Calculated properties

amorphous Ga-Zn oxide (Ga:Zn = 2:1), O atom (bonded to 2 Ga and 1 Zn at 1.83 to 1.97 Å), defect-free, quenched sample 5 by r²SCAN with semicore states (remark: such values missed their lab check; a learned potential made the glass) → electric quadrupole coupling constant C_Q of the O-17 nucleus 5.11 MHz
indium zinc oxide (amorphous, 2 In per 1 Zn), O atom (bonded to 2 In and 2 Zn; to 2 In and 1 Zn without the defect; 3.12 Å from the defect) at interstitial H (charge -1; as H on metal; nearest metals Zn at 1.6 Å, Zn at 2.2 Å, Zn at 2.7 Å, In at 2.8 Å and Zn at 3.0 Å) by LAK on r²SCAN geometries (remark: such values missed their lab check; a learned potential made the glass; usually not the lowest form at this charge; includes a lasting rearrangement of the glass) → electric quadrupole coupling constant C_Q of the O-17 nucleus 3.57 MHz
reaction Cu(P(CH3)3)(Cp)* → Cu(P(CH3)3)* + (Cp)* on Al-terminated θ-CuAl2(001) precovered with 6.6 CH3 per nm², lateral cell area: 1.83 nm² by harmonic transition-state theory on optB88-vdW//rev-vdW-DF2 (remark: the same calculation in rev-vdW-DF2 missed its lab check on clean surfaces' barriers; the surface itself rearranges; the saddle has no imaginary mode on a rigid slab; the layer rearranges into a higher form than its reference, and a lower one may exist; may be too fast, as any rise to the separated fragments isn't counted) → decadic logarithm of the forward rate coefficient in s⁻¹ at 200 °C 4.1, decadic logarithm of the forward rate coefficient in s⁻¹ at 300 °C 5.2, decadic logarithm of the forward rate coefficient in s⁻¹ at 400 °C 5.9
CH3OH* → CH2OH* + H* on Mo(110) precovered with 4.5 N(CH3)2/nm², lateral cell area: 1.12 nm² by RPBE//rev-vdW-DF2 (remark: the layer rearranges into a higher form than its reference, and a lower one may exist; the reactant is unbound in this method, so this means little) → activation barrier relative to the adsorbed reactant 1.06 eV
Nd-doped polar orthorhombic HfO2 (Pca2₁) with Nd on 6.25% of cation sites and charge-compensating vacancies on 1.56% of O sites, biaxially strained (-2%) (111) film, single Hf30Nd2O63 SQS, coherent polarization reversal by exchange of the polar and nonpolar spacer layers by DFT (LDA) (remark: the same calculation in r2SCAN+rVV10 missed its lab check; real films switch at far lower fields) → intrinsic coercive field for forward switching, from the steepest slope of the energy path 8.4 MV/cm, intrinsic Ec from the steepest slope of the path (backward) 8.4 MV/cm
clean 2×1-reconstructed diamond(001), neutral N atom on C's site, lateral cell area of 1.01 nm² by r²SCAN+rVV10 (remark: this method missed its lab check; a carrier lies partly on the slab's underside; includes a rearrangement of the surface; its electronic state is in doubt; the reference's carrier lies at the surface, so it depends on that one's depth) → E_seg(9→1), top layer, negative = favourable -3.84 eV, segregation energy from the ninth to the second atomic layer, negative if favourable -1.34 eV, segregation energy from the ninth to the third atomic layer (between the dimer rows), negative if favourable -0.55 eV, segregation energy from the ninth to the fourth atomic layer (between the dimer rows), negative if favourable -0.57 eV, E_seg(9→4), site below a dimer row, negative = favourable -1.15 eV, ΔE_seg (L9 → L6), <0 favourable -0.38 eV
HCl-mediated Zr–O bond scission in the ZrO2 model cluster Zr(OH)F2-OZr(OH)3 in water, route starting with metal binding of the new group, in 1 M pre-associated etchant with 3 extra explicit solvent waters by PBE0-D3(BJ)/SMD//B3LYP-D4 (remark: this method missed its lab check; the change with temperature is unreliable; the metal has fewer neighbors than in many solids, so may react far more easily than its film; the metal may hold too few waters; ωB97M-V's barriers on metals are below measured ones; forms with a further bridge, which can be much lower, were left out) → log10 of the reaction rate per bond in 1/s from the Eyring equation at 80 °C with the preassociated etchant complex at 1 M 6.0
O3* → O2* + O* on Ir(211) precovered with 1.8 CH2CHCH2/nm², lateral cell area: 1.09 nm² by RPBE//rev-vdW-DF2 (remark: a stray imaginary mode, so a lower structure may lie near; an adsorbed state may be short-lived; it may split as it lands; no saddle, as the path falls straight to the products) → top of the proposed energy profile, referenced to the adsorbed reactant 0.01 eV
porous organosilica glass (SiCOH) with Me/Si = 2/3 (simulation cell: Si27C18O45H54), reaction Si-O + CH3OH → Si-OCH3 + H-O of one molecule with one Si-O bond, scission of a representative 1.62 Å bond, with 3 O and 1 C around the attacked silicon and 2 Si subtending 150° at the leaving oxygen by r²SCAN on r²SCAN+rVV10 geometries (remark: not checked against measurements; the glass is a bond-switching model) → energy of the pre-reaction complex relative to the gas-phase molecule and the bare glass -0.19 eV
C-type (bixbyite) In2O3(111) without adsorbates, C atom (bonded to H, 2 C and Hf; one of 5 alike) of intact adsorbed HfCp(NMe2)3, surface coverage 0.56 nm⁻² by r²SCAN ΔSCF on r²SCAN+rVV10 geometries (remark: not checked against measurements; at best metastable, as a reacted form is lower) → ΔEB(C 1s) vs. C bonded to H, 2 C and Hf in HfCp(NMe2)3(g) 0.05 eV, initial-state part of the C 1s shift (relative to C bonded to H, 2 C and Hf in gaseous HfCp(NMe2)3) 0.92 eV, core-hole screening contribution to the C 1s shift relative to C bonded to H, 2 C and Hf in gaseous (C5H5)Hf(NMe2)3 -0.87 eV
monoclinic ZrO2 in P21/c, Ti on Zr's site, net spin 1 μB at charge -1 and 2 μB at charge -2 by DD-r²SCAN → mass-weighted atomic displacement between the relaxed -1 and -2 charge states 1.32 amu^½ Å, largest shift in atomic position between the relaxed -1 and -2 charge states 0.11 angstrom
zincite (zinc monoxide), O-site S next to the O vacancy, μ_tot(q = +1) = 1 μB, μ_tot(q = 0) = 0 μB by DD-r²SCAN + one-dimensional multiphonon theory with HSE06 coupling (remark: one charge is never the lowest (negative U); near or past the s-wave limit, so it only shows fast capture; such values missed their lab check badly, and real capture can be far faster) → direct nonradiative multiphonon electron capture cross section at T = 300 K, initial charge state +1 1.6e-12 cm²